Formula, System, Theory, Remark, ΔEST (singlet minus triplet) [kJ mol⁻¹]
gaseous Ir(HCOO)Cl2, -, PBE0-D3(BJ)//ωB97X-D3(BJ), "the singlet is spin-contaminated, so the true gap may be twice this; strong spin-orbit coupling is left out", 28.6
gaseous IrO(acac)(cod), "acac: acetylacetonate, cod: 1,5-cyclooctadiene", r²SCAN-D4//ωB97X-D3(BJ), strong spin-orbit coupling is left out, 44.8
gaseous ReCl4I, -, r²SCAN-D4//ωB97X-D3(BJ), "the singlet is spin-contaminated, so the true gap may be twice this; strong spin-orbit coupling is left out", 33.0
gaseous RuHCl5, -, ωB97M-V//ωB97X-D3(BJ), "the singlet is spin-contaminated, so the true gap may be twice this; spin-contaminated; a species has a lower, rearranged form", 61.7
gaseous RuHCl4I, -, PBE0-D3(BJ)//ωB97X-V, "the singlet is spin-contaminated, so the true gap may be twice this; spin-contaminated; a species has a lower, rearranged form", 55.4
gaseous Mo(CH2CHCHCH2)2, -, PBE0-D3(BJ)//ωB97X-D3(BJ), -, 21.9